PBE predicts that HfSi₃O₈ (space group #5) has a conduction-band effective mass of 0.74 m_0.
PBE+D3(BJ) predicts that W₂MoS₃Se₃ (space group #8) (+0.75% biaxial strain in the (001) plane) has a first-shell S bond distance (max.) of 2.423 Å and an out-of-plane strain ε⊥ for the (001) orientation of -0.435 %.
PET-MAD-S 1.6 (machine-learned potential) gives SnSiGe2 (space group P3m1) (+3.6% uniaxial strain along [1-100]) an energy relative to the unstrained structure of 8.494 meV per atom and a uniaxial stress σ (positive in tension) of 3.132 GPa.
LDA predicts that NaBaZrTaO6 (space group F-43m) has a D_calc of 6.587 g cm⁻³, an average nearest-neighbor distance of 2.166 Å, a unit-cell edge length a of 8.107 Å and a Ta-site bond length averaged over the 6 nearest neighbours of 1.979 Å.